half-Heusler BiCoHf (at T = 300 K) was studied in r2SCAN, where its median free path of the heat carriers equals 53 nm, its v_median of heat-carrying phonons equals 2.3 km/s and its thermal-conductivity-weighted median phonon lifetime equals 20 ps. Within r2SCAN+SOC, conduction-band electrons in cesium tetrachloroplatinate (space group P4/mmm, #123) is found to have a thermopower at 300 K for a doping level of 1e+18 cm⁻³ of -603 uV/K, a thermopower at 300 K for a doping level of 1e+19 cm⁻³ of -405 uV/K, a thermopower at 300 K for a doping level of 1e+20 cm⁻³ of -214 uV/K and a thermopower at 300 K for a doping level of 1e+21 cm⁻³ of -51 uV/K. Within r2SCAN, olivine Mn2GeS4 (at T = 600 K) is found to have a phonon frequency at 50% of cumulative κ_lat (grain size 100 nm) of 49 1/cm and a phonon frequency at 90% of cumulative κ_lat (grain size 100 nm) of 115 1/cm. Within r2SCAN, Mg3Pd4Zn intermetallic (space group I4/mmm, #139) is found to have an a-axis resistivity at 300 K of 5.0 μΩ·cm and a ρ (I ∥ c) at 300 K of 2.8 μΩ·cm. BaTaO3 (barium tantalum oxide) (space group Pm-3m, #221) was studied in r2SCAN (remark: may be too low, without LO-TO splitting), where its maximum phonon frequency equals 707 1/cm. Rh2UO6 (rhodium uranium oxide) (space group P4_2/mnm, #136) (at T = 600 K) was studied in r2SCAN, where its 50% quantile of the κL-weighted phonon frequency distribution equals 74 1/cm and its 90% quantile of the κL-weighted phonon frequency distribution equals 200 1/cm. Within r2SCAN, ScNbNi2Sn2 (space group R3m) is found to have an ε_inf of 20.9, an ionic dielectric constant ε_ion of 5.78, an index of refraction (n) of 4.57, a birefringence δ of 0.157, a below-bandgap Fresnel reflectance of 0.411 and an electronic polarizability αe of 22.7 Å³ per formula unit. Within r2SCAN+SOC, Cu2MgIn2S5 (copper magnesium indium sulfide) (space group Cm, #8) (remark: The undoped crystal's own electrons and holes change the coefficient by 10 μV/K or more up to 10¹⁹ per cm³ at 600 K and up to 10¹⁹ at 900 K, and the second set's often at heavier doping and lower temperature too. Those values, of which some even have their sign reversed, hang on the gap, and on giving electrons and holes the same relaxation time. r2SCAN usually makes a gap too narrow. HSE06 gives these bands a gap of 1.26 eV) is found to have a thermoelectric power of the undoped crystal at 300 K with density-of-states scattering of -658 uV/K, a thermoelectric power of the undoped crystal at 600 K with density-of-states scattering of -326 uV/K and a thermoelectric power of the undoped crystal at 900 K with density-of-states scattering of -219 uV/K.